Calculated properties

formula  space group  functional  result
ordered Ru3Ge0.5Si0.5  R-3m  GGA-PBEsol  density of states N(E) averaged over approximately EF ± 0.2 eV 1.190 states/eV per atom
NiLiOS  P3m1  GGA-PBEsol  density of states N(E) averaged over approximately EF ± 0.2 eV 0.523 states/eV per atom; average band velocity magnitude at EF 3.114 10⁵ m/s